Formula; Symmetry; Case; Method; Remark; Result
In3Ga2P3As2; Cm, monoclinic; (010) surface plane, 4.1 Å film; DFT-PBE; -; ionization potential 5.33 eV
AlCu; -; (11-20) slab, about 8 Å thick, with In for the outermost Al; DFT (LDA); doubtful; density of states N(E) averaged over approximately E_F ± 0.2 eV 0.270 states/eV per atom
Ti2GeSi3; C2, monoclinic; (100) surface plane, 6.3 Å film; DFT (r2SCAN); -; density of states N(E) averaged over approximately E_F ± 0.2 eV 0.581 states/eV per atom
NbWCN; Cm, monoclinic; -; DFT-PBE; -; density of states N(E) averaged over approximately E_F ± 0.2 eV 0.130 states/eV per atom
HfTaNbC3; P3m1, trigonal; neutral carbon self-interstitial (C_i), 24-atom cell, from the pure elements; DFT (LDA); doubtful: it includes the strain energy of another functional's geometry; energy of formation 4.22 eV
La4MnFe3Si4; I-42m; -; DFT-PBEsol; -; "ρ 6.381 g/cm^3; mean nearest-neighbour distance 2.538 Å; cell parameter a 5.725 Å; cell parameter along the c axis 14.14 Å; average distance from Fe to its 4 nearest neighbors 2.311 Å; average distance from Mn to its 4 nearest neighbors 2.350 Å"
In5GaP5Sb; P3m1, trigonal; silicon substituting for gallium (Si_Ga), 1 in 4; DFT-PBE; doubtful: the moment doesn't fit the electron count, so bands are partly filled on this k-mesh; "total spin magnetic moment of the cell 0.817 μB; maximum site-projected spin moment 0.076 μB"
Ti3MoW2Se12; P-62m, hexagonal; -; GFN1-xTB (tight binding); -; "density of states N(E) averaged over approximately E_F ± 0.4 eV 0.540 states/eV per atom; max. Γ phonon freq. (computed cell) 290.1 cm⁻¹; mixing energy relative to TiMoSe4 and TiWSe4 in the P-6m2 structure 1.437 meV/atom"